Bi3O5 (space group C2/m); r2SCAN (remark: metallic, and in good metals electrons carry most of the heat); Pugh's ratio B/G: 2.22; longitudinal elastic wave velocity (v<sub>l</sub>): 3.34 km/s; speed of sound (transverse waves): 1.77 km/s; v<sub>m</sub>: 1.98 km/s; Debye temperature: 233 K; minimum lattice thermal conductivity κ<sub>min</sub>: 0.60 W m-1 K-1
Co<sub>2</sub>S<sub>3</sub> (space group R-3c); r2SCAN; Pugh's ratio B/G: 1.49; longitudinal elastic wave velocity (v<sub>l</sub>): 7.33 km/s; speed of sound (transverse waves): 4.36 km/s; v<sub>m</sub>: 4.82 km/s; Debye temperature: 596 K; minimum lattice thermal conductivity κ<sub>min</sub>: 1.5 W m-1 K-1
Pt<sub>4</sub>Cu<sub>5</sub> (space group I4/mmm); r2SCAN (remark: metallic, and in good metals electrons carry most of the heat); Pugh's ratio B/G: 3.27; longitudinal elastic wave velocity (v<sub>l</sub>): 4.40 km/s; speed of sound (transverse waves): 2.05 km/s; v<sub>m</sub>: 2.31 km/s; Debye temperature: 291 K; minimum lattice thermal conductivity κ<sub>min</sub>: 0.84 W m-1 K-1
BaIrGa<sub>3</sub> (space group Imma); r2SCAN (remark: metallic, and in good metals electrons carry most of the heat); Pugh's ratio B/G: 2.08; longitudinal elastic wave velocity (v<sub>l</sub>): 4.17 km/s; speed of sound (transverse waves): 2.25 km/s; v<sub>m</sub>: 2.52 km/s; Debye temperature: 266 K; minimum lattice thermal conductivity κ<sub>min</sub>: 0.61 W m-1 K-1
TiNb<sub>2</sub>Zn (space group P4mm); r2SCAN (remark: metallic, and in good metals electrons carry most of the heat); Pugh's ratio B/G: 2.77; longitudinal elastic wave velocity (v<sub>l</sub>): 5.16 km/s; speed of sound (transverse waves): 2.55 km/s; v<sub>m</sub>: 2.86 km/s; Debye temperature: 333 K; minimum lattice thermal conductivity κ<sub>min</sub>: 0.87 W m-1 K-1
Y<sub>2</sub>MgCo<sub>2</sub> (space group C2/c); r2SCAN (remark: metallic, and in good metals electrons carry most of the heat); Pugh's ratio B/G: 1.93; longitudinal elastic wave velocity (v<sub>l</sub>): 4.34 km/s; speed of sound (transverse waves): 2.40 km/s; v<sub>m</sub>: 2.68 km/s; Debye temperature: 291 K; minimum lattice thermal conductivity κ<sub>min</sub>: 0.68 W m-1 K-1
Ga2S3 (space group I41md); r2SCAN+rVV10; Pugh's ratio B/G: 1.60; longitudinal elastic wave velocity (v<sub>l</sub>): 4.42 km/s; speed of sound (transverse waves): 2.58 km/s; v<sub>m</sub>: 2.86 km/s; Debye temperature: 296 K; minimum lattice thermal conductivity κ<sub>min</sub>: 0.64 W m-1 K-1
ScNiCu<sub>2</sub> (space group I4/mmm); r2SCAN (remark: metallic, and in good metals electrons carry most of the heat); Pugh's ratio B/G: 3.80; longitudinal elastic wave velocity (v<sub>l</sub>): 4.99 km/s; speed of sound (transverse waves): 2.20 km/s; v<sub>m</sub>: 2.49 km/s; Debye temperature: 313 K; minimum lattice thermal conductivity κ<sub>min</sub>: 0.94 W m-1 K-1
BaY<sub>2</sub>S<sub>4</sub> (space group Cmcm); r2SCAN+rVV10; Pugh's ratio B/G: 1.95; longitudinal elastic wave velocity (v<sub>l</sub>): 5.24 km/s; speed of sound (transverse waves): 2.89 km/s; v<sub>m</sub>: 3.22 km/s; Debye temperature: 325 K; minimum lattice thermal conductivity κ<sub>min</sub>: 0.70 W m-1 K-1
Co<sub>2</sub>AuSn<sub>4</sub> (space group R-3m); r2SCAN (remark: metallic, and in good metals electrons carry most of the heat); Pugh's ratio B/G: 2.29; longitudinal elastic wave velocity (v<sub>l</sub>): 4.28 km/s; speed of sound (transverse waves): 2.25 km/s; v<sub>m</sub>: 2.51 km/s; Debye temperature: 279 K; minimum lattice thermal conductivity κ<sub>min</sub>: 0.68 W m-1 K-1
MnPd<sub>6</sub>Bi (space group P4/mmm); r2SCAN (remark: metallic, and in good metals electrons carry most of the heat); Pugh's ratio B/G: 3.35; longitudinal elastic wave velocity (v<sub>l</sub>): 4.26 km/s; speed of sound (transverse waves): 1.97 km/s; v<sub>m</sub>: 2.22 km/s; Debye temperature: 262 K; minimum lattice thermal conductivity κ<sub>min</sub>: 0.72 W m-1 K-1
Zn<sub>3</sub>GaRhO<sub>6</sub> (space group R3m); r2SCAN; Pugh's ratio B/G: 3.29; longitudinal elastic wave velocity (v<sub>l</sub>): 6.42 km/s; speed of sound (transverse waves): 2.99 km/s; v<sub>m</sub>: 3.36 km/s; Debye temperature: 448 K; minimum lattice thermal conductivity κ<sub>min</sub>: 1.4 W m-1 K-1
Ti<sub>2</sub>Pd<sub>2</sub>Cu<sub>2</sub>GaAl (space group P-4m2); r2SCAN (remark: metallic, and in good metals electrons carry most of the heat); Pugh's ratio B/G: 3.96; longitudinal elastic wave velocity (v<sub>l</sub>): 5.26 km/s; speed of sound (transverse waves): 2.29 km/s; v<sub>m</sub>: 2.58 km/s; Debye temperature: 318 K; minimum lattice thermal conductivity κ<sub>min</sub>: 0.93 W m-1 K-1
Y<sub>2</sub>Ag<sub>2</sub>Se<sub>3</sub>S (space group Cm); r2SCAN; Pugh's ratio B/G: 2.12; longitudinal elastic wave velocity (v<sub>l</sub>): 4.18 km/s; speed of sound (transverse waves): 2.25 km/s; v<sub>m</sub>: 2.51 km/s; Debye temperature: 260 K; minimum lattice thermal conductivity κ<sub>min</sub>: 0.58 W m-1 K-1
Ta<sub>3</sub>V<sub>2</sub>W<sub>3</sub> (space group Immm); r2SCAN (remark: metallic, and in good metals electrons carry most of the heat); Pugh's ratio B/G: 2.58; longitudinal elastic wave velocity (v<sub>l</sub>): 4.69 km/s; speed of sound (transverse waves): 2.37 km/s; v<sub>m</sub>: 2.66 km/s; Debye temperature: 314 K; minimum lattice thermal conductivity κ<sub>min</sub>: 0.82 W m-1 K-1
apatite-type Pb<sub>5</sub>(PO<sub>4</sub>)<sub>3</sub>F; r2SCAN; Pugh's ratio B/G: 2.62; longitudinal elastic wave velocity (v<sub>l</sub>): 3.95 km/s; speed of sound (transverse waves): 1.99 km/s; v<sub>m</sub>: 2.23 km/s; Debye temperature: 269 K; minimum lattice thermal conductivity κ<sub>min</sub>: 0.73 W m-1 K-1
Ba<sub>3</sub>Mo<sub>2</sub>O<sub>8</sub> (space group C2); r2SCAN+U; Pugh's ratio B/G: 2.33; longitudinal elastic wave velocity (v<sub>l</sub>): 4.05 km/s; speed of sound (transverse waves): 2.11 km/s; v<sub>m</sub>: 2.37 km/s; Debye temperature: 274 K; minimum lattice thermal conductivity κ<sub>min</sub>: 0.70 W m-1 K-1
Hf<sub>3</sub>FeRu<sub>4</sub> (space group P4/mmm); r2SCAN (remark: metallic, and in good metals electrons carry most of the heat); Pugh's ratio B/G: 2.00; longitudinal elastic wave velocity (v<sub>l</sub>): 5.22 km/s; speed of sound (transverse waves): 2.86 km/s; v<sub>m</sub>: 3.19 km/s; Debye temperature: 376 K; minimum lattice thermal conductivity κ<sub>min</sub>: 0.96 W m-1 K-1
InAl<sub>4</sub>S<sub>7</sub> (space group Pmn2<sub>1</sub>); r2SCAN; Pugh's ratio B/G: 1.30; longitudinal elastic wave velocity (v<sub>l</sub>): 4.30 km/s; speed of sound (transverse waves): 2.65 km/s; v<sub>m</sub>: 2.92 km/s; Debye temperature: 300 K; minimum lattice thermal conductivity κ<sub>min</sub>: 0.64 W m-1 K-1
Ca<sub>2</sub>NiN<sub>2</sub> (space group C2/m); r2SCAN; Pugh's ratio B/G: 2.11; longitudinal elastic wave velocity (v<sub>l</sub>): 6.03 km/s; speed of sound (transverse waves): 3.25 km/s; v<sub>m</sub>: 3.62 km/s; Debye temperature: 437 K; minimum lattice thermal conductivity κ<sub>min</sub>: 1.1 W m-1 K-1
Co<sub>2</sub>NiAl<sub>3</sub> (space group P4/mmm); r2SCAN (remark: metallic, and in good metals electrons carry most of the heat); Pugh's ratio B/G: 1.56; longitudinal elastic wave velocity (v<sub>l</sub>): 7.29 km/s; speed of sound (transverse waves): 4.29 km/s; v<sub>m</sub>: 4.75 km/s; Debye temperature: 626 K; minimum lattice thermal conductivity κ<sub>min</sub>: 1.7 W m-1 K-1
C12H22CdCl2N4S2 (space group P-1); r2SCAN+rVV10; Pugh's ratio B/G: 2.61; longitudinal elastic wave velocity (v<sub>l</sub>): 3.85 km/s; speed of sound (transverse waves): 1.94 km/s; v<sub>m</sub>: 2.17 km/s; Debye temperature: 297 K; minimum lattice thermal conductivity κ<sub>min</sub>: 0.90 W m-1 K-1
Y<sub>2</sub>TiRuSi<sub>2</sub> (space group P-4m2); r2SCAN (remark: metallic, and in good metals electrons carry most of the heat); Pugh's ratio B/G: 2.03; longitudinal elastic wave velocity (v<sub>l</sub>): 5.63 km/s; speed of sound (transverse waves): 3.07 km/s; v<sub>m</sub>: 3.43 km/s; Debye temperature: 380 K; minimum lattice thermal conductivity κ<sub>min</sub>: 0.91 W m-1 K-1
GdVO3 (space group Pnma); r2SCAN+U; Pugh's ratio B/G: 2.16; longitudinal elastic wave velocity (v<sub>l</sub>): 6.53 km/s; speed of sound (transverse waves): 3.49 km/s; v<sub>m</sub>: 3.90 km/s; Debye temperature: 514 K; minimum lattice thermal conductivity κ<sub>min</sub>: 1.5 W m-1 K-1
V<sub>4</sub>W<sub>4</sub>Cr (space group I4/mmm); r2SCAN (remark: metallic, and in good metals electrons carry most of the heat); Pugh's ratio B/G: 3.59; longitudinal elastic wave velocity (v<sub>l</sub>): 5.22 km/s; speed of sound (transverse waves): 2.35 km/s; v<sub>m</sub>: 2.65 km/s; Debye temperature: 327 K; minimum lattice thermal conductivity κ<sub>min</sub>: 0.94 W m-1 K-1
Y<sub>2</sub>Pd<sub>4</sub>AlSn (space group P-3m1); r2SCAN (remark: metallic, and in good metals electrons carry most of the heat); Pugh's ratio B/G: 2.94; longitudinal elastic wave velocity (v<sub>l</sub>): 4.56 km/s; speed of sound (transverse waves): 2.21 km/s; v<sub>m</sub>: 2.48 km/s; Debye temperature: 274 K; minimum lattice thermal conductivity κ<sub>min</sub>: 0.69 W m-1 K-1
InTi<sub>4</sub>Te<sub>8</sub> (space group R-3m); r2SCAN+rVV10 (remark: metallic, and in good metals electrons carry most of the heat); Pugh's ratio B/G: 1.26; longitudinal elastic wave velocity (v<sub>l</sub>): 3.01 km/s; speed of sound (transverse waves): 1.87 km/s; v<sub>m</sub>: 2.06 km/s; Debye temperature: 198 K; minimum lattice thermal conductivity κ<sub>min</sub>: 0.39 W m-1 K-1
Zr<sub>2</sub>PtZn (space group Amm2); r2SCAN (remark: metallic, and in good metals electrons carry most of the heat); Pugh's ratio B/G: 2.85; longitudinal elastic wave velocity (v<sub>l</sub>): 4.63 km/s; speed of sound (transverse waves): 2.26 km/s; v<sub>m</sub>: 2.54 km/s; Debye temperature: 284 K; minimum lattice thermal conductivity κ<sub>min</sub>: 0.72 W m-1 K-1
C6H11BrN2O (space group P-1); r2SCAN+rVV10; Pugh's ratio B/G: 2.37; longitudinal elastic wave velocity (v<sub>l</sub>): 3.47 km/s; speed of sound (transverse waves): 1.80 km/s; v<sub>m</sub>: 2.02 km/s; Debye temperature: 284 K; minimum lattice thermal conductivity κ<sub>min</sub>: 0.88 W m-1 K-1
Pd<sub>6</sub>CuAg (space group P4/mmm); r2SCAN (remark: metallic, and in good metals electrons carry most of the heat); Pugh's ratio B/G: 3.38; longitudinal elastic wave velocity (v<sub>l</sub>): 4.52 km/s; speed of sound (transverse waves): 2.08 km/s; v<sub>m</sub>: 2.35 km/s; Debye temperature: 285 K; minimum lattice thermal conductivity κ<sub>min</sub>: 0.80 W m-1 K-1
SeS (space group P1); r2SCAN+rVV10; Pugh's ratio B/G: 1.96; longitudinal elastic wave velocity (v<sub>l</sub>): 2.95 km/s; speed of sound (transverse waves): 1.62 km/s; v<sub>m</sub>: 1.81 km/s; Debye temperature: 183 K; minimum lattice thermal conductivity κ<sub>min</sub>: 0.40 W m-1 K-1
Ta<sub>3</sub>RhAl<sub>2</sub>C (space group Fd-3m); r2SCAN (remark: metallic, and in good metals electrons carry most of the heat); Pugh's ratio B/G: 1.47; longitudinal elastic wave velocity (v<sub>l</sub>): 6.14 km/s; speed of sound (transverse waves): 3.66 km/s; v<sub>m</sub>: 4.05 km/s; Debye temperature: 498 K; minimum lattice thermal conductivity κ<sub>min</sub>: 1.3 W m-1 K-1